First-principles data

- CaSO4 [I41/a]: AM05 hole effective mass (harmonic mean over directions) 4.489 m0
- C2N2O6S2 [No. 15]: HISS (remark: doubtful) hole effective mass (harmonic mean over directions) 7.608 m0
- Ca2SeF2 [No. 164]: TASK (remark: doubtful) hole effective mass (harmonic mean over directions) 0.966 m0
- CaMg2CdTe3Se [No. 63]: r2SCAN hole effective mass (harmonic mean over directions) 0.395 m0, energy relative to the Immm ordering 1.724 meV atom⁻¹